Calculated properties

monoclinic double perovskite Pb2CoTeO6 [P21/c], start: r²SCAN / DFT (r2SCAN) / band gap of the r2SCAN run from which G0W0 starts 1.67 eV
FeGaRh2O6 [R3], start: r²SCAN / DFT (r2SCAN) / band gap of the r2SCAN run from which G0W0 starts 1.14 eV
CuMnO3 [P-1], start: r²SCAN / DFT (r2SCAN) / band gap of the r2SCAN run from which G0W0 starts 0.17 eV
beta-MnO2 [P42/mnm], start: r²SCAN / DFT (r2SCAN) / band gap of the r2SCAN run from which G0W0 starts 0.40 eV